DFT results

r²SCAN on r²SCAN+rVV10 geometries gives intact adsorbed TaF5 on a-HfO2 (6.7 OH/nm²) (coverage 0.84 per nm²) (remark: one small patch, and a learned potential made the glass) a ΔE_vac (adsorbate-covered minus adsorbate-free surface) of 0.96 eV.